{"compound": "cubic La3Ga3Ir2O12", "space_group": "Ia-3d", "method": "DFT (r2SCAN)", "formation enthalpy [eV/atom]": -2.37}
{"compound": "monoclinic Hf3Nb2Sb3", "space_group": "C2/m", "method": "DFT (r2SCAN)", "formation enthalpy [eV/atom]": -0.41}
{"compound": "cubic MgCo2O4", "space_group": "Fd-3m", "method": "r2SCAN+U", "formation enthalpy [eV/atom]": -1.78}
{"compound": "hexagonal Sc2GaTe", "space_group": "P63/mmc", "method": "DFT (r2SCAN)", "formation enthalpy [eV/atom]": -0.93}
{"compound": "trigonal Nb2Au2C", "space_group": "P-3m1", "method": "DFT (r2SCAN)", "formation enthalpy [eV/atom]": -0.39}
{"compound": "θ-TaN", "space_group": "P-6m2", "method": "r2SCAN+rVV10", "formation enthalpy [eV/atom]": -1.42, "observed": "TaN (phase not stated): formation enthalpy = -252 kJ/mol (298 K)"}
{"compound": "hcp Al", "space_group": "P63/mmc", "method": "DFT (r2SCAN)", "formation enthalpy [eV/atom]": 0.04}
{"compound": "cubic HgPb3", "space_group": "Pm-3m", "method": "DFT (r2SCAN)", "formation enthalpy [eV/atom]": 0.02}
{"compound": "monoclinic CsSc3Te5", "space_group": "C2/m", "method": "DFT (r2SCAN)", "formation enthalpy [eV/atom]": -1.48}
{"compound": "NaPb3SnV3O12", "space_group": "P-3", "method": "hybrid DFT (HSE06)", "formation enthalpy [eV/atom]": -1.97}
{"compound": "K2BaHgTe2", "space_group": "P-3m1", "method": "r2SCAN+rVV10", "formation enthalpy [eV/atom]": -1.26}
{"compound": "Ag13In7Ga7IO28", "space_group": "P3", "method": "HSEsol", "formation enthalpy [eV/atom]": -1.18}
{"compound": "trigonal CoTi3V4S14", "space_group": "P3", "method": "DFT (r2SCAN)", "formation enthalpy [eV/atom]": -1.21}
{"compound": "monoclinic Ta2O5", "space_group": "P2/m", "method": "DFT (r2SCAN)", "formation enthalpy [eV/atom]": -3.06, "observed": "Ta2O5 (phase not stated): formation enthalpy = -2100 kJ/mol (298 K)"}
{"compound": "hexagonal Sr10V6O25", "space_group": "P-6", "method": "r2SCAN+rVV10", "formation enthalpy [eV/atom]": -3.15}
{"compound": "orthorhombic Sr2NiO4", "space_group": "Pbam", "method": "DFT (r2SCAN)", "formation enthalpy [eV/atom]": -2.02}
{"compound": "MgGa2Se4", "space_group": "R-3m", "method": "HSE06+D3", "formation enthalpy [eV/atom]": -0.92}
{"compound": "trigonal Ti2Ni5Pd", "space_group": "P3m1", "method": "DFT (r2SCAN)", "formation enthalpy [eV/atom]": -0.46}
{"compound": "monoclinic MgWO4", "space_group": "C2/m", "method": "DFT (r2SCAN)", "formation enthalpy [eV/atom]": -2.61, "observed": "MgWO4 (P2/c): formation enthalpy = -1515.1 kJ/mol (298 K)"}
{"compound": "tetragonal NaTa12Nb4W5Se2", "space_group": "P4/mmm", "method": "DFT (r2SCAN)", "formation enthalpy [eV/atom]": -0.21}
{"compound": "trigonal Al3BC3", "space_group": "P-3c1", "method": "DFT (r2SCAN)", "formation enthalpy [eV/atom]": -0.23}
{"compound": "trigonal RaAg2SnS4", "space_group": "P3121", "method": "DFT (r2SCAN)", "formation enthalpy [eV/atom]": -0.91}
{"compound": "tetragonal TiAl2Si", "space_group": "I4/mmm", "method": "DFT (r2SCAN)", "formation enthalpy [eV/atom]": -0.41}
{"compound": "trigonal Sr2Ni", "space_group": "P-3m1", "method": "r2SCAN+rVV10", "formation enthalpy [eV/atom]": 0.00}